Calculated properties

Q: What does Boltzmann equation in r2SCAN give for cubic BeRh<sub>2</sub>O<sub>4</sub> in Fd-3m, #227 (temperature: 300)?
A: The mean lattice thermal conductivity at 300 K by the Boltzmann equation in r2SCAN is 33.95 W/(m K), the lattice thermal conductivity in r2SCAN at 300 K in the worst direction is 33.90 W/(m K), the ratio of the best direction's lattice thermal conductivity to the worst's at 300 K by the Boltzmann equation in r2SCAN is 1.00, the mean width of the phonons, as a share of their frequency, at 300 K by the Boltzmann equation in r2SCAN is 0.6 % and the share of the lattice thermal conductivity that is tunnelling between modes at 300 K by the Boltzmann equation in r2SCAN is 2 %.